Calculated properties

PBEsol gives Pu4BiSb3 [Pm-3m] a second-order elastic constant C44 of 13.47 GPa, a maximum atom-resolved spin moment of 4.871 Bohr magnetons, an isotropic Poisson ratio (VRH) of 0.282, a longitudinal acoustic velocity (polycrystalline average) of 3.076 km/s, a transverse elastic wave velocity in the polycrystal of 1.696 km/s and a Debye temperature from elastic constants of 181.7 K.
SevenNet-0 (machine-learned potential) gives MgTaCo6 [P4/mmm] a second-order elastic constant C44 of 92.70 GPa, an isotropic Poisson ratio (VRH) of 0.341, a longitudinal acoustic velocity (polycrystalline average) of 4.927 km/s, a transverse elastic wave velocity in the polycrystal of 2.422 km/s and a Debye temperature from elastic constants of 352.9 K.
optPBE-vdW predicts that ZrRuFeSn [F-43m] has a second-order elastic constant C44 of 91.56 GPa, an isotropic Poisson ratio (VRH) of 0.278, a longitudinal acoustic velocity (polycrystalline average) of 5.665 km/s, a transverse elastic wave velocity in the polycrystal of 3.141 km/s and a Debye temperature from elastic constants of 410.9 K.
PBEsol gives InGa3P3Sb [P3m1] (on the lattice of InGa3As3Sb) a second-order elastic constant C44 of 29.80 GPa, an isotropic Poisson ratio (VRH) of 0.197, a longitudinal acoustic velocity (polycrystalline average) of 4.516 km/s, a transverse elastic wave velocity in the polycrystal of 2.774 km/s and a Debye temperature from elastic constants of 309.4 K.
PET-OMat-S (machine-learned potential) gives Cs2MgCdP2 [P-4m2, No. 115] a second-order elastic constant C44 of 10.34 GPa, an isotropic Poisson ratio (VRH) of 0.221, a longitudinal acoustic velocity (polycrystalline average) of 3.161 km/s, a transverse elastic wave velocity in the polycrystal of 1.891 km/s and a Debye temperature from elastic constants of 199.4 K.
MACE-MPA-0 (machine-learned potential) gives BaCa3Ni6Cu2 [R3m, No. 160] a second-order elastic constant C44 of 28.12 GPa, an isotropic Poisson ratio (VRH) of 0.309, a longitudinal acoustic velocity (polycrystalline average) of 4.368 km/s, a transverse elastic wave velocity in the polycrystal of 2.297 km/s and a Debye temperature from elastic constants of 298.6 K.
MACE-MPA-0 (machine-learned potential) gives CoVAl [I4mm, No. 107] a second-order elastic constant C44 of 116.7 GPa, an isotropic Poisson ratio (VRH) of 0.287, a longitudinal acoustic velocity (polycrystalline average) of 6.676 km/s, a transverse elastic wave velocity in the polycrystal of 3.651 km/s and a Debye temperature from elastic constants of 523.2 K.
Experiment gives PbTe (Fm-3m) a Poisson's ratio of 0.28 (300 K, from measured sound speeds, ultrasonic pulse-echo). Experiment gives PbTe (NaCl type, Fm-3m) a longitudinal speed of sound of 2900 m/s, or 2.9 km/s and a transverse speed of sound of 1600 m/s, or 1.6 km/s. Experiment gives PbTe (cubic, Fm-3m) a Debye temperature of 125 K (single crystal). LDA gives PbTe [P63/mmc] (started as NiAs type) a second-order elastic constant C44 of 41.87 GPa, an isotropic Poisson ratio (VRH) of 0.300, a longitudinal acoustic velocity (polycrystalline average) of 2.972 km/s, a transverse elastic wave velocity in the polycrystal of 1.589 km/s and a Debye temperature from elastic constants of 165.2 K.
PET-OMAD-S (machine-learned potential) gives Zr5TaSi4 [P4/m] a second-order elastic constant C44 of 92.36 GPa, an isotropic Poisson ratio (VRH) of 0.254, a longitudinal acoustic velocity (polycrystalline average) of 5.783 km/s, a transverse elastic wave velocity in the polycrystal of 3.323 km/s and a Debye temperature from elastic constants of 421.4 K.
PET-OMat-S (machine-learned potential) gives Nb5Ni [P4/mmm, No. 123] a second-order elastic constant C44 of 17.10 GPa, an isotropic Poisson ratio (VRH) of 0.438, a longitudinal acoustic velocity (polycrystalline average) of 4.927 km/s, a transverse elastic wave velocity in the polycrystal of 1.632 km/s and a Debye temperature from elastic constants of 214.6 K.
PBEsol gives InCdTiCl6 [P312, No. 149] a second-order elastic constant C44 of 8.56 GPa, a maximum atom-resolved spin moment of 0.737 Bohr magnetons, an isotropic Poisson ratio (VRH) of 0.340, a longitudinal acoustic velocity (polycrystalline average) of 3.003 km/s, a transverse elastic wave velocity in the polycrystal of 1.478 km/s and a Debye temperature from elastic constants of 164.2 K.
MACE-MPA-0 (machine-learned potential) predicts that PdNiSn [P-62m, No. 189] has a second-order elastic constant C44 of 54.29 GPa, an isotropic Poisson ratio (VRH) of 0.377, a longitudinal acoustic velocity (polycrystalline average) of 4.377 km/s, a transverse elastic wave velocity in the polycrystal of 1.944 km/s and a Debye temperature from elastic constants of 259.9 K.
PET-OMAD-S (machine-learned potential) predicts that SnSi7 [P-4m2, No. 115] has a second-order elastic constant C44 of 47.81 GPa, an isotropic Poisson ratio (VRH) of 0.285, an empirical Vickers hardness estimate of 5.995 GPa, a longitudinal acoustic velocity (polycrystalline average) of 6.594 km/s, a transverse elastic wave velocity in the polycrystal of 3.618 km/s and a Debye temperature from elastic constants of 431.3 K.
PET-OMat-S (machine-learned potential) gives TiNiAl [P6_3/mmc, No. 194] a second-order elastic constant C44 of 29.23 GPa, an isotropic Poisson ratio (VRH) of 0.347, a longitudinal acoustic velocity (polycrystalline average) of 6.009 km/s, a transverse elastic wave velocity in the polycrystal of 2.906 km/s and a Debye temperature from elastic constants of 404.7 K.
PET-OMAD-S (machine-learned potential) gives BaSn2Te3 [P-3m1, No. 164] (ordered P3m1 structure with 33% unlike-atom pairs) a second-order elastic constant C44 of 36.38 GPa, a Γ-point frequency of the computational cell's topmost phonon branch of 133.7 cm⁻¹, a total energy minus that of the P-3m1 configuration in which 33% of pairs are unlike of -2.051 meV per atom, an isotropic Poisson ratio (VRH) of 0.269, a longitudinal acoustic velocity (polycrystalline average) of 3.254 km/s and a transverse elastic wave velocity in the polycrystal of 1.829 km/s.
PET-OMat-S (machine-learned potential) predicts that EuLiP [P6_3/mmc, No. 194] has a second-order elastic constant C44 of 42.90 GPa, an isotropic Poisson ratio (VRH) of 0.160, a longitudinal acoustic velocity (polycrystalline average) of 4.427 km/s, a transverse elastic wave velocity in the polycrystal of 2.815 km/s and a Debye temperature from elastic constants of 335.7 K.
PET-MAD-S 1.6+D3(BJ) (machine-learned potential) predicts that CsNa2NbSe4 [I-42m, No. 121] has a second-order elastic constant C44 of 3.92 GPa, an isotropic Poisson ratio (VRH) of 0.386, a longitudinal acoustic velocity (polycrystalline average) of 2.702 km/s, a transverse elastic wave velocity in the polycrystal of 1.163 km/s and a Debye temperature from elastic constants of 122.9 K.
PET-OMat-S (machine-learned potential) gives RhCo3Ag3Cu [P-4m2, No. 115] a second-order elastic constant C44 of 53.29 GPa and an isotropic Poisson ratio (VRH) of 0.411.
MACE-MPA-0 (machine-learned potential) predicts that Ba3PbSn2O9 [P-3m1] has a second-order elastic constant C44 of 75.75 GPa, an isotropic Poisson ratio (VRH) of 0.256, a longitudinal acoustic velocity (polycrystalline average) of 5.510 km/s, a transverse elastic wave velocity in the polycrystal of 3.155 km/s and a Debye temperature from elastic constants of 420.9 K.
PET-OMat-S (machine-learned potential) gives CeIrAl4Sn2 [P4/mmm, No. 123] a second-order elastic constant C44 of 27.42 GPa, an isotropic Poisson ratio (VRH) of 0.334, a longitudinal acoustic velocity (polycrystalline average) of 4.153 km/s, a transverse elastic wave velocity in the polycrystal of 2.075 km/s and a Debye temperature from elastic constants of 249.2 K.
EAM (force field) gives TaTi4W5 [P4/mmm, No. 123] a second-order elastic constant C44 of 123.8 GPa, an isotropic Poisson ratio (VRH) of 0.310, a longitudinal acoustic velocity (polycrystalline average) of 5.302 km/s, a transverse elastic wave velocity in the polycrystal of 2.782 km/s and a Debye temperature from elastic constants of 362.9 K.
r2SCAN predicts that Cd3HgS2Te2 [R3m, No. 160] (remark: doubtful: differences from other cells or methods may come from unequal k-meshes, smearings or other settings) has a second-order elastic constant C44 of 12.15 GPa.
MACE-MPA-0 (machine-learned potential) gives Hf2AlN [R-3m] a second-order elastic constant C44 of 73.34 GPa, an isotropic Poisson ratio (VRH) of 0.306, a longitudinal acoustic velocity (polycrystalline average) of 4.981 km/s, a transverse elastic wave velocity in the polycrystal of 2.633 km/s and a Debye temperature from elastic constants of 349.9 K.
PET-OMat-S (machine-learned potential) gives BeCu2GeS4 [I-4] a second-order elastic constant C44 of 54.50 GPa, an isotropic Poisson ratio (VRH) of 0.283, a longitudinal acoustic velocity (polycrystalline average) of 5.821 km/s, a transverse elastic wave velocity in the polycrystal of 3.200 km/s and a Debye temperature from elastic constants of 409.2 K.